Simulation summary

AgAl6Cu2Ni (P3m1), Ni-site Fe (FeNi), 1 in 4 by BEEF-vdW => DOS within ~0.4 eV of E_F 0.244 states/eV per atom
Nb2Ni (I4/mcm) by r²SCAN => DOS within ~0.4 eV of E_F 0.996 states/eV per atom
MnZnZr2 (P4/mmm), neutral Mn on the Zn site (MnZn), 32-atom cell by r²SCAN => DOS within ~0.4 eV of E_F 0.873 states/eV per atom
Bi3OSe3 (P63/m) by PBEsol (remark: doubtful) => DOS within ~0.4 eV of E_F 0.319 states/eV per atom
C3Nb3Zr (R3m), neutral Nb-site vacancy (VNb) (site 3 of 3), 28-atom cell by r²SCAN => DOS within ~0.4 eV of E_F 0.492 states/eV per atom
In3Pt2 (P-3m1), In-site Zr (ZrIn) (6-fold site), 1 in 18 by OFR2 => DOS within ~0.4 eV of E_F 0.288 states/eV per atom
Ag5InSn (P4/mmm), neutral Sn vacancy, 28-atom cell by TM (remark: doubtful) => DOS within ~0.4 eV of E_F 0.366 states/eV per atom
Ge3Si3Sn4 (Cm), Ge-site Pb (PbGe) (site 1 of 3), 1 in 9 by HSE06 (remark: doubtful: the average over energy may be far from the value at the Fermi level itself, and can even change the other way) => DOS within ~0.4 eV of E_F 0.087 states/eV per atom
Pd3Se2 (Cmcm) by TM => DOS within ~0.4 eV of E_F 0.622 states/eV per atom
Ti6ZnSn (P4/mmm) by SG4 => DOS within ~0.4 eV of E_F 1.210 states/eV per atom, ΔH_mix relative to Ti3Sn (Pm-3m) and Ti3Zn (Pm-3m) -5.868 meV/atom
Pd9ZnZr2 (P4/mmm), Zr-site Ti (TiZr), 1 in 4 by LDA => DOS within ~0.4 eV of E_F 0.526 states/eV per atom
Al2Ba2CaPt7 (C2/m), Al-site Ga (GaAl), 1 in 6 by optB88-vdW => DOS within ~0.4 eV of E_F 0.388 states/eV per atom
Pd2V (C2/m) by PBEsol (remark: doubtful: it relaxed to a cell whose proportions differ from the given one's by over 8%) => DOS within ~0.4 eV of E_F 0.831 states/eV per atom
Ga2Hf6Pd (P-62m), neutral Ar interstitial (Ar(i)), 27-atom cell by r2SCAN+SOC => DOS within ~0.4 eV of E_F 0.696 states/eV per atom
Fe2P2U (I4/mmm) by TM (remark: doubtful: the cells may be in different spin or electronic states, so their differences needn't come from the stated change) => DOS within ~0.4 eV of E_F 1.013 states/eV per atom
C6MoSi4W (P3m1), neutral C-site vacancy (VC) (site 2 of 6), 48-atom cell by r²SCAN => DOS within ~0.4 eV of E_F 0.311 states/eV per atom